Simulation summary

Calculations on BiSi3 (No. 229) (+2% (001) biaxial strain, out-of-plane dimension fixed) with r²SCAN (remark: doubtful) yield a mean Fermi velocity of 9.274 10⁵ m/s.
Calculations on Ge4SSe2Te (Pm) (Pm order with 67% unlike pairs) with r²SCAN+rVV10 yield a volume of 24.2 Å³/atom.
Calculations on HfNb4C5 (No. 166) with GGA-PBE yield a density of states within about 0.2 eV of the Fermi level of 0.259 states/eV per atom.
With r²SCAN+D3(BJ), we obtain for Zr3SnO8 (Immm) a volume of 12.6 Å³/atom.
With GGA-PBEsol, we obtain for FeCoB2 (Pmn21) (+3% biaxial strain in the (001) plane) a net moment of 0.29 μB/atom.
With GLLB-SC, we obtain for vacancy-ordered double perovskite cesium tellurium chloride (uniaxial ε_[110] = -1.5%, ε⊥ = 0) (remark: doubtful) a mean electron mass of 0.73 m_e.
With PET-MAD-S 1.6 (machine-learned potential), we obtain for TaZr2Si3C6 (No. 156) a bulk modulus of 182 GPa.
With r²SCAN, we obtain for WAs2 (tungsten diarsenide) (No. 12) a density of states within about 0.2 eV of the Fermi level of 0.360 states/eV per atom.
Calculations on WMoN2 (No. 194) with GGA-PBE yield an energy of formation of -0.25 eV/atom.
Calculations on LiLaMn2F8 (I422) with r²SCAN yield a net moment of 0.00 μB/atom.
Calculations on PdPt3 (Pm-3m) with GGA-PBEsol yield a density of states within about 0.2 eV of the Fermi level of 1.795 states/eV per atom.
With PET-MAD-S 1.6 (machine-learned potential), we obtain for Hf3TiN4 (No. 139) (+1.2% isotropic strain within the (001) plane) an energy relative to the unstrained cell of 5.672 meV/atom and a mean in-plane stress, positive in tension of 6.558 GPa.
As measured, unstrained TiO2 (anatase, I41/amd) has an electron mass of 1 m_e (smallest effective mass, slightly oxygen-deficient). Calculations on TiO2 (titanium dioxide) (No. 152) (-1% strain applied along the [0001] axis) with rSCAN yield a mean electron mass of 1.22 m_e.
Calculations on HfSi4CGe4 (No. 160) (under an applied pressure of 7.5 GPa) with r²SCAN yield a density of states within about 0.2 eV of the Fermi level of 0.434 states/eV per atom.
In the lab, InN (P63mc) shows a formation enthalpy of -4.2 kcal/mol (298 K). With AM05, we obtain for InN (indium nitride) (No. 194) (remark: doubtful: it includes the strain energy of another functional's geometry) an energy of formation of 0.36 eV/atom.
With GGA-PBEsol, we obtain for calcite-type ScBO3 (R-3c) (+1.2% shear strain between [0001] and [1-100]) (remark: doubtful: differences from other cells or methods may come from unequal k-meshes, smearings or other settings) a static permittivity of 14.4.
When Si (Fd-3m) is measured, the shear modulus is 65.97 GPa (298 K), the Young's modulus is 163 GPa (single crystal, listed for {111} crack plane), the Poisson's ratio is 0.28 (298 K) and the longitudinal speed of sound is 9101 m/s, or 9.101 km/s. When Si (cubic, Fd-3m) is measured, the Knoop hardness is 11.28 GPa (298 K). With Tersoff (force field), we obtain for silicon-XII a shear modulus (Hill average) of 40.08 GPa, a Young's modulus (Hill average) of 104.9 GPa, an energy relative to the lonsdaleite structure of 362.8 meV/atom, a Poisson's ratio (Hill average) of 0.308, a Vickers hardness (empirical estimate) of 6.052 GPa and a longitudinal speed of sound in a polycrystal of 7.511 km/s.
With GGA-PBE, we obtain for SrMn2O3 (No. 65) an energy of formation of -1.84 eV/atom.
With PET-OMat-S (machine-learned potential), we obtain for LiAuCuTl (F-43m) a bulk modulus of 65 GPa.
With PET-OMat-S (machine-learned potential), we obtain for Ge3SiO8 (No. 12) (under +2.25% shear between [100] and [010]) an energy relative to the unstrained cell of 2.197 meV/atom and a shear stress of 3.360 GPa.
With GW (G0W0 from PBE), we obtain for Sr2YSbO6 (No. 225) a calculated smallest direct gap of 5.543 eV.
Calculations on Mg3Pd3As4 (P-43m) with GGA-PBE yield a volume of 22.1 Å³/atom.
Calculations on TiSiO4 (Cmmm) with PBE+U yield a mean electron mass of 0.95 m_e.
Calculations on MgCdZn2S4 (P3m1) (+1% biaxial strain in the (0001) plane) with SevenNet-0 (machine-learned potential) yield an energy relative to the unstrained cell of 1.432 meV/atom and a mean in-plane stress, positive in tension of 1.015 GPa.
Calculations on TiNbMoSi6 (P2) with MACE-MPA-0 (machine-learned potential) yield a lowest optical phonon at the zone centre (negative if imaginary) of 171.1 cm⁻¹.
With EAM (force field), we obtain for CoAg2Cu5 (No. 156) (-2.25% strain applied along the [1-100] axis) an energy relative to the unstrained cell of 1.342 meV/atom and a uniaxial stress, positive in tension of -1.323 GPa.
With GGA-PBEsol, we obtain for Ta4BC (No. 97) a density of states within about 0.2 eV of the Fermi level of 0.489 states/eV per atom.
With GGA-PBE, we obtain for MgO (R-3m) (+1.5% biaxial strain in the (0001) plane) a mean electron mass of 0.39 m_e.
Calculations on SrCd4S5 (No. 166) (under an applied pressure of 3 GPa) with GGA-PBEsol yield a change in volume of -3.529 %.
Calculations on WMo (No. 65) (+2.4% isotropic strain within the (100) plane) with LDA yield a lowest optical phonon at the zone centre (negative if imaginary) of 139.6 cm⁻¹.
With r²SCAN+D3(BJ), we obtain for wurtzite indium arsenide (No. 186) a lowest optical phonon at the zone centre (negative if imaginary) of 39.67 cm⁻¹.
Calculations on SnSi3C2Ge2 (No. 156) with GGA-PBE yield a density of states within about 0.2 eV of the Fermi level of 0.218 states/eV per atom.